DFT results

crystal; space group; theory; heat of formation [eV per atom]
KAg2Br3; Pmmn; r2SCAN+rVV10; -0.92
NbPtCuZn; No. 216; DFT-r2SCAN; -0.36
Y₃Cu₂Au; No. 123; DFT-r2SCAN; -0.45
Ti₂MnRh₂CuAl₂; No. 115; DFT-r2SCAN; -0.70
PdRhTiSe₄; No. 8; DFT-r2SCAN; -0.79
Ag₇Zn₂; No. 189; DFT-r2SCAN; -0.01
PuCuPF; P4/nmm; DFT-r2SCAN; -1.98
Nb₃Rh₂Pt₃; No. 47; DFT-r2SCAN; -0.62
Ac₂Rh; No. 166; r2SCAN+rVV10; -0.56
C₈H₁₂NNaO₁₀; No. 2; r2SCAN+rVV10; -0.75
CaY3Mg2; P4/mmm; DFT-r2SCAN; -0.02
La5Co2Ag; I4/mcm; DFT-r2SCAN; -0.06
Y3ZnTe2; Immm; r2SCAN+rVV10; -1.15
PdTh₂Se₄; No. 43; r2SCAN+rVV10; -1.76
Sc3Pt2Zn3; P-62m; DFT-r2SCAN; -0.80
Cr₃Pd₁₂Ag; No. 123; DFT-r2SCAN; -0.13